DFT results

We ran r2SCAN on LiNbWO$_6$ in #146 (remark: without LO-TO splitting) and found that its ω$_{max}$(Γ) is 975 cm-1.